Calculated properties

| Crystal | Symmetry | Theory | Mean electron mass [m_e] |
|---|---|---|---|
| CuCdSnO4 | Imma | r2SCAN | 0.28 |
| Co2OF3 | Cmcm, No. 63 | r2SCAN+U | 11.00 |
| USiO4 | I41/amd, No. 141 | r2SCAN+U | 11.00 |
| Y3AuO6 | P-1, No. 2 | r2SCAN | 2.30 |
| KMnCl2F | P4/mmm, No. 123 | r2SCAN+U | 0.44 |
| Pu(SeO3)2 | P21/c, No. 14 | r2SCAN | 24.00 |
| LiWF6 | P-1, No. 2 | r2SCAN+U | 20.00 |
| Ho4TiO4Se4 | C2/m, No. 12 | r2SCAN | 0.55 |
| CsPuSn2Br8 | P-1, No. 2 | r2SCAN+rVV10 | 28.00 |
| Cs4CaPu3O12 | Im-3m | r2SCAN | 3.40 |
| C6H9BrN4O | P-1 | r2SCAN+rVV10 | 2.90 |
| BiSbO3 | Pnnm | r2SCAN+rVV10 | 0.68 |
| NaUO2F2 | P21/c | r2SCAN+U | 8.80 |
| SrBiO2I | Cmcm | r2SCAN | 0.57 |
| NaGdRe4O16·4H2O | P-4n2, No. 118 | r2SCAN | 44.00 |
| CrVMo2O6 | R3 | r2SCAN+U | 22.00 |
| Y2GeBr2 | R-3m, No. 166 | r2SCAN+rVV10 | 0.38 |
| C12H11CdN5O6 | P-1, No. 2 | r2SCAN+rVV10 | 25.00 |
| Sr10N5Br4Cl | R-3m | r2SCAN | 0.64 |
| NH4SnBr3 | R3 | r2SCAN+rVV10 | 0.47 |
| BaGe2Br6 | C2/m, No. 12 | r2SCAN+rVV10 | 0.28 |
| Li6TiI8 | R-3m, No. 166 | r2SCAN+U+rVV10 | 18.00 |
| NaLiSbCl6 | P-31c | r2SCAN+rVV10 | 2.10 |
| Pb2CdBr6 | P-3, No. 147 | r2SCAN+rVV10 | 0.78 |